{"formula": "H₃O₅LiS", "sg": "No. 33", "case": "Na dopant on a Li site (Na_{Li}), defect formation energy minimized over growth conditions", "xc": "r²SCAN with HSE06 band edges", "formation energy with Fermi level in mid gap [eV]": 0.41}
{"formula": "Ga₂MgSiN₄", "sg": "No. 121", "case": "Mg vacancy (V_{Mg}), defect formation energy minimized over growth conditions", "xc": "r²SCAN with HSE06 band edges", "remark": "further charges may be stable", "formation energy with Fermi level in mid gap [eV]": 4.17}